First-principles data

r²SCAN+rVV10 run on HfPtVS6 [P312], on the lattice of HfZrVS6 finished: electronic density of states near the Fermi level (within about 0.2 eV) = 0.284 states/eV per atom, spin polarization P close to the Fermi level = 97.03 %, largest atomic spin magnetic moment = 1.266 μB
r2SCAN run on tetragonal Ta5Mn4Co [P4/mmm], external pressure of 16 GPa finished: electronic density of states near the Fermi level (within about 0.2 eV) = 0.269 states/eV per atom, spin polarization P close to the Fermi level = 28.09 %, largest atomic spin magnetic moment = 1.529 μB
optB88-vdW run on TiMnPdCd [Pmmm], +1.5% biaxial strain in the (010) plane (remark: doubtful) finished: electronic density of states near the Fermi level (within about 0.2 eV) = 0.826 states/eV per atom, average Fermi velocity = 2.603 10⁵ m/s, spin polarization P close to the Fermi level = -58.01 %, largest atomic spin magnetic moment = 2.375 μB
LDA run on cubic BaPdZn3 [Pm-3m] finished: electronic density of states near the Fermi level (within about 0.2 eV) = 0.561 states/eV per atom